Simulation summary

Compound & Space group & System & Method & Remark & Result \\
\hline
free-standing (001) slab of polar orthorhombic (Pca21) ZrO2 with 6 cation layers & - & polar axis [001], 1×2 slab with 2 OH⁻ added to the positively poled face and 2 H⁺ to the negatively poled face, 1 Zr replaced by Mg and 1 O removed per 53 Å² cell, Mg in the outermost cation layer of the positively poled face & one-shot HSE06 on r2SCAN+rVV10 orbitals and geometries & not checked against measurements; the doped film is only metastable; includes a lasting rearrangement of the host & ΔE_sol for host + rock-salt MgO → Mg-doped host + monoclinic ZrO2 0.221 eV per Mg \\
monoclinic HfO2(010) between Mo(110) electrodes with 5.6 more O per nm² & - & O atom (bonded to 4 Hf at 2.12 to 2.21 Å; 2.6 Å from the defect's centre; 4.2 Å into the monoclinic HfO2(010) from the electrode's outer plane) at N on O's site (4.5 Å into the monoclinic HfO2(010) from the electrode's outer plane) in a stack & PBEsol ΔSCF on r2SCAN geometries & atoms' shifts narrowly missed their lab check; one small model of the interface; the shift's zero is unsure by a few tenths of an eV & ΔBE(O 1s) vs. the defect-free m-HfO2(010) mean at 3–5.5 Å from the metal 0.13 eV; initial-state term of ΔEB(O 1s) relative to the mean EB at 3–5.5 Å from the metal in defect-free monoclinic HfO2(010) 0.10 eV; final-state binding-energy shift ΔE_final of O 1s w.r.t. the site average in pristine m-HfO2(010) at a distance of 3 to 5.5 Å from the metal 0.03 eV \\
excess Ga atom in non-crystalline Ta4N & - & atom relaxed after insertion at the largest voids, unweighted mean over sites & RPBE on r2SCAN geometries & the same calculation in r2SCAN missed its lab check; a learned potential made the glass; single hops understate the barrier to diffusion & lowest barrier for a single hop 1.98 eV; solution energy at the easiest hop's saddle against bulk Ga 1.49 eV \\
initially clean W(110) with 1.2 H atoms added per nm² & - & recoil ejection of WH from the surface, kick along the outward normal to the group WH as a whole with ligands that it shared with its neighbours, which has 10 W-W and 2 H-W bonds to the surface and whose W lies 1.10 Å below the highest atom, 0.85 nm² cell at 0 K & RPBE on r2SCAN geometries & the same calculation in r2SCAN missed its lab check on differences between elements' cohesive energies & unrelaxed removal energy of neutral WH (all atoms fixed) 9.93 eV \\
rhombohedral perovskite LaAlO3 & - & N replacing O, μ_tot(q = +3) = 0 μB, μ_tot(q = +2) = 1 μB, q = +2 in a metastable atomic configuration & DFT-r2SCAN & it has rearranged away from the named sites; one charge is never the lowest (negative U) & mass-weighted structural difference ΔQ = (Σ mi ΔR_i²)^½ between charge states +3 and +2 5.05 amu^½ Å; ΔR_max between charge states +3 and +2 0.61 Å \\
surface dissociation step H2O2(ad) → 2 OH(ad) on molybdenum(110) & - & - & harmonic transition-state theory on optB88-vdW//rev-vdW-DF2 & the same calculation in rev-vdW-DF2 missed its lab check on barriers; no saddle, as the path falls straight to the products; a reactant or product has no intact minimum & lg(k_rev/s⁻¹) at 300 °C, site-normalised, unit coverages -32.3 \\
a-In–Ga–Zn–O with cation ratio In:Ga:Zn = 5:1:3 & - & H atom (neighbours In at 1.84 Å (which has 4 O), In at 1.91 Å (5 O); nearest O at 2.52 and 2.77 Å) at an O vacancy with one H 2.4 Å away (charge 0; as H on metal; the missing O was bonded to 2 In, 1 Ga and 1 Zn; the metals nearest to the vacant site are In at 2.0 Å, In at 2.0 Å, In at 2.6 Å, In at 3.3 Å and Ga at 3.5 Å) & HSE06 on r2SCAN geometries & a learned potential made the glass; the structure isn't a minimum in HSE06; it may ionize in a larger cell; this form is never the stable one in HSE06 & atomic s spin population ρs in the PAW sphere 0.006 electrons \\
gaseous Sc(N(CH3)2)2(SiH3) & - & - & ωB97X-D3(BJ) & - & permanent electric dipole moment (μ) 3.83 D \\
amorphous In-Ga-Zn oxide (In:Ga:Zn = 1:1:2) & - & O atom (bonded to 1 Ga and 2 Zn; 2.93 Å from the defect) at an O vacancy with one H 3.1 Å away (charge -1; as H on metal; the missing O was bonded to 2 Ga and 1 Zn; the metals nearest to the vacant site are In at 1.8 Å, Zn at 2.1 Å, Ga at 2.7 Å, In at 3.0 Å and Ga at 3.1 Å) & DFT-r2SCAN & not checked against measurements; a learned potential made the glass; it may ionize in a larger cell; metals trap two of the electrons, and in HSE06 such forms are almost never as stable as charge +1; without the cell's charged background, about 0.2 eV higher per unit of positive charge; with the core hole its sign may differ & O 1s XPS binding energy shift (initial-state approximation) referenced to the mean of all O sites in the defect-free film -0.34 eV; initial-state ΔBE(O 1s) vs. the same atom without the defect 0.17 eV \\
the reaction Ta(CH3O)5(NH3)* → Ta(CH3OH)(CH3O)4(NH2)* on N-terminated ε-TaN(10-11) & - & - & harmonic transition-state theory on rev-vdW-DF2 & this method missed its lab check on barriers; the barrier may be too low, as DFT didn't follow the whole path; a much lower path may exist & log10(kf/s⁻¹) at 200 °C -5.7; log10(kf/s⁻¹) at 300 °C -2.4; log10(kf/s⁻¹) at 400 °C -0.2; log10 of the reverse rate constant in s⁻¹ at 300 °C 2.4 \\
dissociation of adsorbed CH3CH2I into adsorbed CH2CH2I and H on CH2CHCHCH2-precovered Ru(0001) (2.0 CH2CHCHCH2 per nm²) & - & slab area 1.02 × 10⁻¹⁴ cm² per cell & RPBE//rev-vdW-DF2 & an adsorbed state may be short-lived; the saddle is mainly another motion than the bond's breaking; further bonds break past the saddle; the top lies below the separated reactants or products & reverse activation energy relative to the separately adsorbed products -0.29 eV \\
sapphire (Al2O3) & - & pair made of Mg replacing Al and Mg replacing Al, lowest-energy configuration for each charge state & HSEsol & the supercell may bias an open shell's anisotropy; not checked against measurements & algebraically smallest eigenvalue of Pij, the elastic dipole tensor, in the -1 charge state with EF at the valence-band edge (positive if the crystal expands) 8.9 eV; P2 (principal elastic dipole components ordered P1 ≤ P2 ≤ P3, positive = expansive), q = -1, EF = E_VBM 18.0 eV; maximum principal elastic dipole, charge -1, EF − E_VBM = 0 (positive for expansion) 20.8 eV \\
amorphous In-Ga-O with In:Ga = 1:2 & - & O atom (bonded to 3 Ga; 2.89 Å from the defect) at an O vacancy holding two H (charge +2; as one H on metal and a hydroxyl; the missing O was bonded to 3 Ga; nearest metals Ga at 2.0 Å, Ga at 2.1 Å, Ga at 2.3 Å, Ga at 2.8 Å and Ga at 3.1 Å) & HSE06 on r2SCAN geometries & such values missed their lab check; a learned potential made the glass & ¹⁷O quadrupolar coupling constant C_Q 5.99 MHz \\
(101)-oriented α-cristobalite SiO2 with a single-silanol surface concentration of 4.9 × 10¹⁴ cm⁻² & - & C atom (bonded to 3 H and C; one of 3 alike) of intact adsorbed Y(EtCp)3, surface concentration Γ = 0.61 nm⁻² & PBEsol ΔSCF on r2SCAN+rVV10 geometries & not checked against measurements & core-level C 1s binding-energy shift (relative to C bonded to 3 H and C in gaseous Y(EtCp)3, a mean over 3 such atoms) -0.40 eV \\
gas-phase dissociation LaH(OEt)2 → La(OEt)2 + H & - & - & CCSD(T)//ωB97X-D3(BJ) & not checked against measurements & BDE at 0 K 2.76 eV \\
clean InP(110) slab & - & O atom (in CH3O; bonded to C, and to In of the surface) of the adsorbed product of the step MeOH → OMe* + H* (MeOH dissociates at a bond to H), surface concentration Γ = 0.68 nm⁻² & PBEsol ΔSCF on r2SCAN+rVV10 geometries & not checked against measurements; the product may have lower forms & ΔBE(O 1s) vs. O bonded to H and C in MeOH(g) -4.47 eV \\
cubic BAs & - & Mn replacing B, lowest-energy configuration for each charge state & DD-r2SCAN & not checked against measurements & algebraically smallest eigenvalue of Pij, the elastic dipole tensor, in the +1 charge state with EF at the valence-band edge (positive if the crystal expands) 11.0 eV; P2 (principal elastic dipole components ordered P1 ≤ P2 ≤ P3, positive = expansive), q = +1, EF = E_VBM 11.5 eV; maximum principal elastic dipole, charge +1, EF − E_VBM = 0 (positive for expansion) 21.4 eV \\
amorphous Ga-Zn-O with Ga:Zn = 5:1 & - & O atom (bonded to 3 Ga; 2.87 Å from the defect) at an O vacancy (charge 0; the missing O was bonded to 3 Ga; nearest metals Ga at 1.5 Å, Ga at 1.6 Å, Ga at 2.2 Å, Ga at 3.1 Å and Zn at 3.5 Å) & DFT-r2SCAN & not checked against measurements; a learned potential made the glass; with the core hole its sign may differ & O 1s XPS binding energy shift (initial-state approximation) referenced to the mean of all O sites in the defect-free film 0.58 eV; initial-state ΔBE(O 1s) vs. the same atom without the defect 0.36 eV \\
Ti3SiC2 & P6_3/mmc & Ge replacing C & RPBE on r2SCAN geometries & not checked against measurements & Ge impurity formation energy, referenced to bulk Ge and diamond 3.83 eV \\
m-HfO2(001)/a-SiO2 heterostructure & - & O atom (bonded to 4 Hf at 2.14 to 2.27 Å; 2.4 Å from the defect's centre; 5.1 Å into the monoclinic HfO2 from the interface) at an O vacancy (charge 0; 5.9 Å into the monoclinic HfO2 from the interface) in a stack & HSE06 ΔSCF & atoms' shifts narrowly missed their lab check; one small model of the interface & XPS binding-energy shift of O 1s from the same atom's defect-free value 0.10 eV \\
H-terminated Ge(110) (one H per top Ge atom) with 0.7 HF per nm² adsorbed & - & periodic surface cell, 1.36 nm² in area & r2SCAN+rVV10 & a rebuilt layer, which a real surface needn't reach & average Bader charge, before surface modification, on surface Ge atoms that receive 1 added F 0.31 e; mean QTAIM (Bader) atomic charge of surface Ge in the modified surface, 1 added F attached 0.99 e; mean interatomic distance, prior to modification, along the Ge–Ge back bonds that stay intact, for surface Ge binding 1 added F 2.431 Å; mean bond distance from surface Ge carrying 1 added F to its back-bonded Ge neighbors, intact bonds, after modification 2.448 Å \\
shorted capacitor of polar (Pca21) Hf0.5Zr0.5O2 (001) on Ti-ended TiN(111) and under W(110) & - & 8 cation planes thick, ordered alloy, rock-salt TiN and bcc W strained to fit the film, abrupt single-domain model, polarization counted from cubic fluorite, polarized away from the top interface & TASK on r2SCAN+rVV10 geometries & not checked against measurements; the film became distorted at an interface & out-of-plane electric field in the film (negative when opposite to the polarization) -6.6 MV/cm \\
aqueous conversion of [In(C2HO4)(H2O)5]²⁺ (octahedral, singlet, ligand bound by 1 carboxyl O, protonated at carboxyl O) to [In(C2HO4)(H2O)6]²⁺ (pentagonal bipyramidal, singlet, ligand bound by 1 carboxyl O, protonated at carboxyl O) & - & balanced by liquid water; ligand, in any protonation state: oxalate & r2SCAN-D4/SMD//B3LYP-D4 with no outer waters & not checked against measurements & standard free energy change ΔG° at 25 °C 14.3 kJ mol⁻¹ \\
solid Zn4(OCH2tBu)4(Et)4 & - & molecular solid, P42/n, 2 f.u. per primitive cell & r2SCAN+rVV10//rev-vdW-DF2 & the same calculation in rev-vdW-DF2 missed its lab check on differences between like compounds; melting and decomposition are ignored; a very soft mode may overstate the entropy and pressure & decimal logarithm of the saturated vapour pressure in Pa at 225 °C 0.0 \\
4H-SiC & - & pair made of Ge replacing Si and a Si-site vacancy, hexagonal–hexagonal Si site pair, spin magnetic moment 3 μB at charge -1 and 2 μB at charge -2, in a higher-lying local minimum at charge -2 & DFT-HSE06 & the spin is unsure; the pair isn't bound at some charges & mass-weighted structural difference ΔQ = (Σ mi ΔR_i²)^½ between charge states -1 and -2 0.80 amu^½ Å; ΔR_max between charge states -1 and -2 0.06 Å \\
a single F adatom on bare rutile TiO2(110) & - & - & transition-state theory on rev-vdW-DF2 with r2SCAN+rVV10's prefactor & the same calculation in r2SCAN+rVV10 missed its lab check on barriers; it may desorb before it hops; depends on the slab's thickness & hopping rate per path in the second easiest direction at 25 °C 1.2e-39 s⁻¹; hopping rate per path in the second easiest direction at 100 °C 3e-29 s⁻¹; hopping rate per path in the second easiest direction at 250 °C 2.1e-17 s⁻¹; hopping rate per path in the second easiest direction at 400 °C 7.5e-11 s⁻¹ \\
O₂Si-back-bonded Si dangling bond near the SiO2/Si(110) interface & - & 1.4 Å into the amorphous SiO2 from interface 1, total charge 0, reaction: Si-H + HCl → Si-Cl + H2 & DFT-r2SCAN & one path at one site in one model; the products have a lower arrangement; not checked against measurements & activation energy of the reverse reaction 1.61 eV; ΔE_rxn -0.34 eV \\
antipolar orthorhombic (Pbca) Hf0.5Zr0.5O2 with Se on 1.56% of the anion sites & - & fully relaxed, single Hf16Zr16O63Se SQS & r2SCAN+rVV10 & - & Bader charge of Hf (average) 2.71 e; Bader charge of Zr (average) 2.68 e; Bader charge of O (average) -1.35 e; Bader charge of Se (average) -1.02 e \\
hydroxylated wz-ZnO(0001) (5.6 μ-OH nm⁻²) & - & N atom (in C8H24N4Ta; bonded to 2 C and Ta; N-C 1.44 to 1.46 Å, N-Ta 2.10 Å; one of 2 alike) of the adsorbed product of the step O-H* + Ta(NMe2)5 → O-Ta(NMe2)4* + HNMe2, surface concentration Γ = 0.92 nm⁻² & PBEsol ΔSCF on r2SCAN+rVV10 geometries & not checked against measurements; the slab has an unscreened polarization field; the product may have lower forms & nitrogen 1s core-level binding-energy shift relative to N bonded to 2 C and Ta in gaseous Ta[N(CH3)2]5, mean of 5 atoms of this kind -2.51 eV \\
dissociation of SiCl4* into SiCl3* and Cl* on the Si-terminated (112) surface of tetragonal WSi2 precovered with 14.5 Si/nm² & - & slab area 1.24 × 10⁻¹⁴ cm² per cell & RPBE//rev-vdW-DF2 & an adsorbed state may be short-lived; the search may have missed a lower arrangement of the layer; the saddle is mainly another motion than the bond's breaking; the reactant is unbound in this method, so this means little & activation barrier relative to the adsorbed reactant 0.66 eV \\
fluorite CaF2 & - & Ag interstitial defect & DFT-r2SCAN & the spin is unsure; a lower state may be missing & unpaired-spin count for q = +2 1; unpaired-spin count for q = +1 0.0; local magnetic moment on the Ag atom in charge state +2, within its PAW sphere 0.55 μB \\
SiGe (F-43m) with Mn on 1.56% of the Ge sites (3.7×10²⁰ cm⁻³) & - & ordered alloy, periodic array of neutral dopants, at the undoped r2SCAN lattice, no spin-orbit coupling & DFT-r2SCAN & not checked against measurements; its carriers are neither clearly free nor bound & CBM shift upon doping, with host-core alignment 0.010 eV; unfolded spectral weight of the conduction band minimum 89 %; atom-projected weight of Mn at the conduction band edge EC 10 %; energy of the minority-spin conduction band edge relative to the majority-spin edge -0.079 eV \\